DFT results

indium aluminum phosphide InAlP₂ (space group P-4m2), Ta interstitial
functional: HSE06
nearest-neighbour Ta–P distance, charge state +4: 2.39 Å
nearest-neighbour Ta–P distance, charge state +2: 2.69 Å
nearest-neighbour Ta–Al distance, charge state +1: 2.66 Å
nearest-neighbour Ta–Al distance, charge state 0: 2.66 Å
nearest-neighbour Ta–Al distance, charge state -1: 2.62 Å